{"formula": "monoclinic GaNbO4", "sg": "C2/m, #12", "case": "vacancy-mediated O self-diffusion, ion charge: -2, path: the easiest", "xc": "r²SCAN on a learned potential's paths", "E_m [eV]": 0.77}
{"formula": "4H-SiC", "sg": "P63mc, #186", "case": "interstitial Hf diffusion, charge state +4", "xc": "DFT-r2SCAN", "migration barrier in the (0 0 1) plane [eV]": 2.25, "upper-bound migration barrier for 3D percolation [eV]": 3.56}
{"formula": "zinc-blende GaAs", "sg": "F-43m, #216", "case": "As-vacancy-assisted migration of As-site Te, charge state -2", "xc": "DFT-r2SCAN", "3D migration barrier [eV]": 3.23, "energy of the highest-lying transition state in which the impurity atom moves [eV]": 3.09}
{"formula": "rock-salt KF", "case": "vacancy-mediated K self-diffusion, charge state -1", "xc": "DFT-HSE06", "migration barrier for a nearest-neighbor hop of 3.76 Å [eV]": 0.72}
{"formula": "zinc-blende BAs", "case": "interstitial He diffusion, charge state 0", "xc": "DFT-HSE06", "remark": "this method missed its lab check", "3D migration barrier [eV]": 1.26}
{"formula": "wurtzite GaN", "case": "Ga-vacancy-assisted migration of Ga-site Al, charge state -3", "xc": "RPA+ on r²SCAN's orbitals", "remark": "this method missed its lab check", "migration barrier in the (0 0 1) plane [eV]": 2.17}
{"formula": "wurtzite AlN", "sg": "P63mc, #186", "case": "interstitial Na diffusion, charge state +1", "xc": "DFT-r2SCAN", "remark": "r2SCAN's barrier changed by +0.40 eV from the smaller supercell to the larger, so it may not be converged in the cell's size", "migration barrier in the (0 0 1) plane [eV]": 1.40, "upper-bound migration barrier for 3D percolation [eV]": 2.61}
{"formula": "tetragonal Ba3SrTi4O12", "sg": "I4mm, #107", "case": "vacancy-mediated O self-diffusion, ion charge: -2, path: the easiest", "xc": "HSE06 on a learned potential's paths", "E_m [eV]": 0.67}
{"formula": "zircon-type HfSiO4", "sg": "I41/amd, #141", "case": "O-vacancy-assisted migration of O-site N, charge state -1", "xc": "DFT-r2SCAN", "remark": "At the highest saddle the closed shell isn't the lowest electronic state", "migration energy along [0 1 0] [eV]": 4.04, "energy of the highest-lying transition state in which the impurity atom moves [eV]": 4.04, "upper-bound migration barrier for 3D percolation [eV]": 4.21}
{"formula": "monoclinic HfO2", "case": "interstitial Ru diffusion, charge state +1, unpaired electrons: 1", "xc": "DFT-HSE06", "remark": "this method missed its lab check", "migration barrier in the (1 0 0) plane [eV]": 3.26}
{"formula": "GeO2", "case": "N migration by the vacancy mechanism, α-quartz, on O's site, paired with a vacancy of O, charge +1", "xc": "RPA+ on r²SCAN's orbitals", "remark": "r2SCAN's barrier changed by -0.34 eV from the smaller supercell to the larger, so it may not be converged in the cell's size; In r2SCAN a form with the empty site further from the guest, or the host further rearranged, lies up to 1.4 eV below the lowest compact form; The r2SCAN search in 243 sites also met a path whose top is at only about 2.0 eV; this method missed its lab check", "3D migration barrier [eV]": 2.87}
{"formula": "LaAlO3", "case": "N migration by the interstitial mechanism, rhombohedral, charge -1", "xc": "RPA+ on HSE06's orbitals", "remark": "this method missed its lab check", "3D migration barrier [eV]": 1.24}
{"formula": "ordered zinc-blende SiGe", "sg": "F-43m, #216", "case": "interstitial Hf diffusion, charge state +1, unpaired electrons: 3", "xc": "DFT-HSE06", "remark": "If the spin changes on the way, to 1 unpaired electrons, the barrier in r2SCAN could be as low as 1.88 eV; If the spin changes on the way, to 1 unpaired electrons, the barrier in HSE06 could be as low as 1.95 eV", "3D migration barrier [eV]": 2.25}
{"formula": "bixbyite Y2O3", "sg": "Ia-3, #206", "case": "interstitial Ni diffusion, charge state 0", "xc": "DFT-r2SCAN", "3D migration barrier [eV]": 1.58}
{"formula": "zinc-blende BN", "case": "interstitial Si diffusion, charge state 0", "xc": "DFT-HSE06", "remark": "At the highest saddle the closed shell isn't the lowest electronic state; r2SCAN's value in the smaller cell, where this and the later corrections are taken, differs from the larger cell's by 0.22 eV; this method missed its lab check", "3D migration barrier [eV]": 5.95}
{"formula": "SnO2", "case": "Al migration by the vacancy mechanism, rutile, on Sn's site, paired with a vacancy of Sn, charge -5", "xc": "RPA+ on r²SCAN's orbitals", "remark": "The guest and the vacancy have formal charges of one sign, so they may repel, and be kept together only by the definition; this method missed its lab check", "3D migration barrier [eV]": 2.02}